DFT results

* D022 VNi3 [I4/mmm]: PBE0 spin magnetic moment of V 0.00 μB, spin magnetic moment of Ni 0.00 μB
* Pd(IO3)2 [Pbca], on the r2SCAN+rVV10 structure: DD-RSH-CAM with spin-orbit coupling calculated band gap E<sub>g</sub> 4.3 eV